Computed values

Compound; Symmetry; System; expt.; Functional; Remark; Result
Sn3SiO8; #5; -; -; vdW-DF2; -; volume 22 Å³/atom
AuCaSi; #129; -; -; LDA; -; volume 21 Å³/atom
Ga2AuZr; #123; at 1.5 GPa; -; r²SCAN+SOC; -; "density of states within about 0.2 eV of the Fermi level 0.337 states/eV per atom; mean Fermi velocity 6.724 10⁵ m/s"
Si2CGe; #25; -1.5% uniaxial strain along [010]; -; PBEsol; doubtful: the k-mesh, or the interpolation on it, may be too coarse; "electron-phonon coupling constant λ 0.418; electrons' mean free path at 300 K 10.45 nm"
V5TiC4N2; #5; -; -; PBEsol; doubtful: it relaxed to a cell whose proportions differ from the given one's by over 8%; volume 9 Å³/atom
zinc-blende CdTe; #216; +1.5% uniaxial strain along [110]; "unstrained CdTe (F-43m): thermal conductivity = 0.06 W/(cm K), or 6 W/(m K) (298 K, approximate value), refractive index = 2.67 (below the gap); unstrained CdTe (zincblende, F-43m): electronic permittivity = 7.1 (300 K)"; PBEsol; doubtful; "mean electronic relative permittivity 9.096; mean lattice thermal conductivity at 300 K 6.499 W/(m K); mean lattice thermal conductivity at 300 K with a single isotope of each element 6.647 W/(m K); long-wavelength refractive index (mean over directions) 3.016"
BaSrPd2P2; P-3m1; -; -; revTPSS; -; density of states within about 0.2 eV of the Fermi level 0.631 states/eV per atom
Fe8SbAs2P; #44; -; -; rev-vdW-DF2; doubtful: it includes the strain energy of another functional's geometry; energy of formation -0.1 eV/atom